Calculated properties

HSE06 run on HfO2 (space group Pca21), Si on Hf's site next to interstitial O, charge -1, spin 1/2, about C1 symmetry (remark: this charge is never the stable one; the electron may be partly the host's own) finished: total net spin on hafnium atoms = -0.02 electrons, total net spin on oxygen atoms = 1.02 electrons, total net spin on silicon atoms = 0.00 electrons
r²SCAN run on a-InGaZnO₄, In atom (bonded to 5 O; 3.27 Å from the defect) at interstitial H (charge +1; as a hydroxyl; nearest metals In at 2.5 Å, Zn at 2.5 Å, Zn at 2.5 Å, Ga at 2.8 Å and Zn at 3.1 Å) (remark: not checked against measurements; a learned potential made the glass; without the cell's charged background, about 0.2 eV higher per unit of positive charge; with the core hole its sign may differ) finished: initial-state chemical shift of the In 1s binding energy from its mean in the defect-free film = -0.32 eV, change in the atom's initial-state In 1s binding energy on introducing the defect = 0.09 eV
r2SCAN+rVV10 run on silicon (001) (clean, 2x1 reconstruction), band of the scissor of PH2 bonded to Ge (one mode per cell) at the reacting site after the step PH3(g) → PH2* + H* (at the two atoms of one dimer (bare Ge and bare Ge)), computational cell 2.4 nm² in area (remark: not checked against measurements; the product may have lower forms) finished: IR band intensity per simulation cell (electric field along the surface normal) = 1.0 km/mol
r2SCAN ΔSCF on r2SCAN+rVV10 geometries run on bare Au(111) slab, Si atom (in ClH2Si; bonded to 2 H and Cl, and to Au of the surface) of the adsorbed product of the step SiH2Cl2 → SiH2Cl* + Cl*, adsorbed at an areal density of 0.86/nm² (remark: not checked against measurements; the real surface's full reconstruction is left out; the product may have lower forms) finished: vacuum-referenced Si 2p3/2 binding-energy shift (work function of the adsorbate-free surface added) vs. gas-phase SiH₂Cl₂ (Si bonded to 2 H and 2 Cl) = -3.60 eV, ΔE_B(Si 2p3/2), initial-state part (vs. Si bound to 2 H and 2 Cl in gas-phase SiH₂Cl₂, adsorbate-free surface WF added) = -0.54 eV, final-state (screening) part of the Si 2p3/2 shift (relative to Si bonded to 2 H and 2 Cl in gaseous SiH2Cl2, after adding the adsorbate-free surface's work function) = -3.06 eV
HSE06 run on cubic InAl₃As₄ (space group P4̄3m), Li replacing In, chemically ordered alloy (remark: not converged with the cell's size; may be too deep) finished: luminescence band width at 300 K for capture of an electron by the defect with charge -1 = 0.37 eV
RPBE run on yttrium diffusion along the Σ5 (210)[001] symmetric tilt grain boundary in fcc rhodium (remark: the same calculation in r2SCAN missed its lab check; may depend on the cell's width) finished: migration energy of the Y–vacancy pair on Rh sites along [12̄0] = 3.39 eV, Y interstitial(cy) migration barrier along [001] = 2.10 eV
r²SCAN run on amorphous Ga-Zn-O with Ga:Zn = 1:5, O atom (bonded to 4 Zn; 3.92 Å from the defect) at interstitial H (charge -1; as a hydroxyl; nearest metals Zn at 2.5 Å, Zn at 2.5 Å, Zn at 3.3 Å, Zn at 3.4 Å and Zn at 3.6 Å) (remark: not checked against measurements; a learned potential made the glass; it may ionize in a larger cell; metals trap two of the electrons, and in HSE06 such forms are almost never as stable as charge +1; without the cell's charged background, about 0.2 eV higher per unit of positive charge; with the core hole its sign may differ) finished: initial-state chemical shift of the O 1s binding energy from its mean in the defect-free film = -0.09 eV, change in the atom's initial-state O 1s binding energy on introducing the defect = 0.17 eV
G0W0@ωB97X-D3(BJ)//ωB97X-D3(BJ) run on gaseous Hf(NMe2)2(OiPr), name: bis(dimethylamido)(isopropoxo)hafnium (remark: not checked against measurements) finished: binding energy of occupied level 13, counted from the highest, with levels of like energy grouped = 15.3 eV, binding energy of occupied level 14, counted from the highest, with levels of like energy grouped = 15.4 eV, binding energy of occupied level 15, counted from the highest, with levels of like energy grouped = 15.8 eV, binding energy of occupied level 16, counted from the highest, with levels of like energy grouped = 16.2 eV, binding energy of occupied level 17, counted from the highest, with levels of like energy grouped = 19.2 eV, binding energy of occupied level 18, counted from the highest, with levels of like energy grouped = 19.7 eV
r²SCAN run on amorphous In-Ga-O with In:Ga = 2:1, O atom (bonded to 3 In at 2.06 to 2.13 Å), pristine structure from quench run 3 (remark: such values missed their lab check; a learned potential made the glass) finished: ¹⁷O quadrupolar coupling constant C_Q = 4.82 MHz, asymmetry parameter η of the electric field gradient tensor = 0.53
optB88-vdW//rev-vdW-DF2 run on NH2 adsorbed on Ir(111) precovered with 2.5 Me-amd per nm², 1.61 nm² cell, Me-amd: N,N'-dimethylacetamidinate (remark: the same calculation in rev-vdW-DF2 missed its lab check on clean surfaces) finished: formation energy with NH₃(g) and H₂(g) as reference states = -0.17 eV
PBEsol on rescaled r2SCAN geometries run on Cu (space group Fm-3m), Ir-C pair (Ir on Cu's site and interstitial C), 108-site supercell, 3.16 Å apart, sharing 3 host neighbours, C beside 6 Cu (remark: not checked against measurements) finished: pair binding energy (positive when binding is favorable) = -0.099 eV
rev-vdW-DF2 run on atomic I coadsorbed with a pre-existing PF₃ adlayer (3.7 nm⁻²) on Si-terminated Mo₃Si(110), slab area 1.35 × 10⁻¹⁴ cm² per cell finished: d_min(I–Si), adsorbate I to surface Si = 2.76 angstrom, d_min(I–Mo), adsorbate I to surface Mo = 2.91 angstrom
transition-state theory on ωB97M-V//r2SCAN+rVV10 run on otherwise unpassivated AlSb(110) surface, reaction H2(g) + Cl* → H* + HCl(g) (exchange with a surface group; the molecule's H atom bonds to the surface group's Cl atom, and the rest of the molecule stays on the surface) at a surface Al atom, Sb-H at a neighbouring site, 1.61 nm² periodic surface cell (remark: not checked against measurements) finished: decadic logarithm of the rate per available site in 1/s, from the gas phase over the barrier, at 1 Torr and 400 °C = -10.4, decadic logarithm of the rate per available site in 1/s, from the gas phase over the barrier, at 1 Torr and 550 °C = -7.7, decadic logarithm of the rate per available site in 1/s, from the gas phase over the barrier, at 1 Torr and 700 °C = -5.9
a mean-field microkinetic model on RPBE//rev-vdW-DF2 (worse than guessing on published processes) run on thermal ALD of Ti5Si3 on Si/Ti-terminated Ti5Si3(0001) from Ti(CH3CH(CH3)O)4, then SiH4, doses: 10 Pa for 2 s then 100 Pa for 10 s, with 5 s purges (remark: this model missed its lab check; the model has no sink for the precursor's carbon, so any that stays limits growth; no growth of Ti5Si3; that may be false, as this functional puts deposition too far uphill; not yet steady) finished: net Si growth per cycle at 200 °C = 0.077 atoms/nm², net Ti growth per cycle at 200 °C = 0.00 atoms/nm²
TASK run on an O vacancy near the interface of orthorhombic Hf0.5Zr0.5O2(100) on amorphous Al2O3, 1.9 Å into the amorphous Al2O3 from interface 2, at a site bonded to 3 Al (remark: one site in one model; not converged with the cell's size; a lower structure may be missing; the same calculation in HSE06 missed its lab check) finished: disproportionation energy U_eff for 2 D^q → D^(q+1) + D^(q−1), q = +1 = -1.31 eV
r2SCAN+rVV10 run on MgO(111) surface carrying 13.1 bridging OH groups per nm², band of the Si-O stretch of O bonded to three Mg and Si (mixed with the symmetric Mg-O stretch of O bonded to three Mg and Si; one mode per cell) at the reacting site after the step O-H* + SiMe3(NMe2) → O-SiMe3* + HNMe2, computational cell 0.9 nm² in area (remark: not checked against measurements; the product may have lower forms) finished: IR band intensity per simulation cell (electric field along the surface normal) = 140 km/mol
HSE06 run on GaAs, Si–vacancy complex (Si_As–v_As), energetically preferred configuration in each charge state finished: (+2/0) charge transition level above the VBM at -1.5% hydrostatic volume change = 0.222 eV, (+2/0) charge transition level above the VBM at +1.5% hydrostatic volume change = 0.428 eV, thermodynamic transition level +2/0 above the valence band edge for -2% biaxial strain on (001), in the most stable defect orientation = 0.053 eV, thermodynamic transition level +2/0 above the valence band edge for +2% biaxial strain on (001), in the most stable defect orientation = 0.319 eV, (+2/0) charge transition level above the VBM at -1% strain under uniaxial stress along [110], most favorable defect orientation = 0.198 eV, (+2/0) charge transition level above the VBM at +1% strain under uniaxial stress along [110], most favorable defect orientation = 0.319 eV
r2SCAN molecular dynamics run on initially bare α-Al2O3(0001), then modified (added HF: 0.7 per nm²), recoil ejection of F from the surface, F recoil perpendicular to and away from the surface, outermost site, 1 F–Al surface bond, cell area 1.37 nm², 0 K (remark: not checked against measurements) finished: estimated residual outward kinetic energy of F after escape, for a recoil energy of 10.53 eV = 2.66 eV
ωB97X-D3(BJ) run on prereaction adduct in the vapor-phase silylation RuF₅ + SiH₂Cl₂ → Ru(SiHCl₂)F₄ + HF, total spin 3/2 finished: molar entropy at 298 K and 1 bar referenced to the isolated reactants = -158.2 J/(mol K), ruthenium–chlorine interatomic distance for the additional bond joining the reactants = 2.48 angstrom, MBO of the extra Ru–Cl bond between the two reactants = 0.55, Σq_Hirshfeld (atoms of reactant 1) = -0.22 e, integrated spin density on the atoms of reactant 1 = 3.00
LAK on r2SCAN geometries run on amorphous Ga-Zn-O with Ga:Zn = 5:1, O atom (bonded to 2 Ga and 1 Zn; 2.80 Å from the defect) at an O vacancy holding one H (charge +1; as H on metal; the missing O was bonded to 3 Ga; nearest metals Ga at 1.7 Å, Ga at 1.8 Å, Ga at 2.6 Å, Ga at 3.3 Å and Ga at 3.4 Å) (remark: such values missed their lab check; a learned potential made the glass; includes a lasting rearrangement of the glass) finished: ¹⁷O quadrupolar coupling constant C_Q = 5.35 MHz
r2SCAN+rVV10 run on WF6 adsorbed on fluorinated wurtzite ZnO(0001), with 5.6 bridging F per nm², coverage 0.92 per nm², intact (remark: not checked against measurements; the slab has an unscreened polarization field; at best metastable, as a reacted form is lower in r2SCAN+rVV10; a bond of the surface opens) finished: binding energy to the surface (negative if bound) = -1.15 eV
RPBE run on vanadium adatom on platinum (100) (remark: the same calculation in r2SCAN+rVV10 missed its lab check on metal adatoms; functionals disagree on its spin) finished: adsorption energy relative to the free atom (negative = bound) = -5.846 eV
r2SCAN+rVV10 run on initially bare Si0.5Ge0.5(100), with buckled dimers (p(2×2)), after adsorbing 9.8 O per nm², 1.23 nm² cell (remark: a rebuilt layer, which a real surface needn't reach; from a provisional projection; one random arrangement of the alloy) finished: average O–Si ICOHP of added O bonded to 2 Si = -8.57 eV, mean ICOBI per O–Si bond, added O with 2 Si neighbors = 0.76
LDA run on polar o-Hf₀.₅Zr₀.₅O₂ with 3.12% of the cations replaced by Ba and 1.56% of the O sites left vacant as compensation, (111) film, 0% biaxial strain, one Zr₁₆Hf₁₅BaO₆₃ SQS, lowest-barrier unconstrained switching path found, 32 f.u. (remark: not checked against measurements) finished: energy barrier for polarization reversal = 49.4 meV per formula unit
RPBE//r2SCAN+rVV10 run on bare AlN(10-10), etch step *AlBr + HBr(g) → *AlBr-Br + H (on 1 N), where Br is shared with Al (HBr splitting its H-Br bond; once the site has reacted with 1 HBr), 0.93 nm² cell (remark: not checked against measurements; a barrierless path may exist; the molecule first splits at other atoms) finished: reaction barrier with an intermediate as the reference = 0.22 eV, barrier height relative to the separated reactants = -0.21 eV
r²SCAN run on hexagonal SiC (space group P6₃mc), C-site F at the Si core of the vacancy-type Frank partial dislocation, 4H, 1/4[0001] Burgers vector, ⟨11-20⟩ line, (0001) fault, lowest core configuration found, one defect per 12.3 Å of dislocation line finished: shortest interatomic distance to F at the core in charge state 0 = 1.63 angstrom, q_Löwdin(F) at the dislocation core, defect charge q = 0 = -0.46 e, core-centre distance of the minimum-energy site, charge 0 = 0.9 angstrom, excess Voronoi cell volume in the defect-free core at its preferred segregation site (charge state 0) = 8.6 %
transition-state theory with Eckart tunneling on ωB97M-V//ωB97X-D3(BJ) run on oxygen atom transfer between Pt(CH₂CHCH₂)₂ and N₂O to give PtO(CH₂CHCH₂)₂ and N₂ in the gas phase (remark: this method missed its lab check on rates; a far lower saddle may exist) finished: log10 k_HPL at 100 °C (k in cm³/molecule/s) = -39.9, log10 k_HPL at 200 °C (k in cm³/molecule/s) = -34.0, log10 k_HPL at 300 °C (k in cm³/molecule/s) = -30.2, log10 k_HPL at 400 °C (k in cm³/molecule/s) = -27.4
DD-r2SCAN + one-dimensional multiphonon theory with HSE06 coupling run on cubic Y₂O₃ (space group Ia3̄), Si replacing Y, Y site type: 6 × O at mean 2.28 Å, spin polarization 1 μB at q = 0 and 0 μB at q = -1, metastable minimum used for q = -1 (remark: one charge is never the lowest (negative U); a lower electronic state was found; such values missed their lab check badly, and real capture can be far faster) finished: electron trapping cross-section at 300 K, direct multiphonon mechanism, trap charge 0 before capture = 1.3e-14 cm²
HSE06 run on monoclinic ZrO₂, Fe replacing Zr, charge -2, spin 2, about C1 symmetry, nucleus: O with 3 Zr at 2.10 to 2.18 Å, 2.47 Å from the atom with the most spin finished: ¹⁷O isotropic hyperfine coupling constant = -4.72 MHz, A_dip(¹⁷O) (A∥ = A_iso + 2A_dip) = -1.30 MHz, ¹⁷O quadrupolar coupling constant C_Q = 1.35 MHz, η_Q = 0.57, Voronoi atomic spin population ρ = 0.022 electrons, l = 0 projected spin population in the atom's PAW sphere = 0.002 electrons
ωB97M-V/SMD//B3LYP-D4 run on aqueous-phase scission of the Si-O linkage by HF₂⁻ in the Si(CH₃)(OH)₂-OSiH₃ cluster representing an organosilicate low-κ dielectric, associative attack at 1 molar etchant, with 4 more water molecules included explicitly (remark: this method missed its lab check) finished: electronic energy of the reactant complex relative to the isolated reactants = -46.5 kJ mol⁻¹, TS1 electronic energy relative to the free reactants (Si-F bond forms) = -7.1 kJ mol⁻¹, electronic energy change on forming the intermediate adduct from the isolated reactants = -21.3 kJ mol⁻¹, electronic energy ΔE_el of the second TS (H transfer with rupture of the Si–O bond) referenced to the infinitely separated reactants = -10.2 kJ mol⁻¹, electronic energy of the post-reaction complex with respect to the separated reactants = -52.8 kJ mol⁻¹
transition-state theory on RPBE-D3(0) on r2SCAN+rVV10 geometries run on single P atom on free-standing single-layer 1H-WS₂ with a monovacancy in the upper S plane (remark: not checked against measurements; bonds of the sheet break open; new bonds form within the sheet; a lower path may be missing; the atom probably desorbs more easily than it passes; rough, by a factor of ten or more; no tunnelling) finished: log10(k / s⁻¹) for passage through the sheet from the landing site on approach from above, 25 °C = -98.8, log10(k / s⁻¹) for passage through the sheet from the landing site on approach from above, 400 °C = -36.7
ωB97M-V//ωB97X-D3(BJ) run on metathesis reaction TaH(CH₃)₂Cl₂ + BH₃ → TaH₂(CH₃)Cl₂ + BH₂CH₃ in the gas phase finished: Eckart transmission coefficient for the highest-energy transition state at 100 °C = 1, Eckart transmission coefficient for the highest-energy transition state at 200 °C = 1, Eckart transmission coefficient for the highest-energy transition state at 300 °C = 1, Eckart transmission coefficient for the highest-energy transition state at 400 °C = 1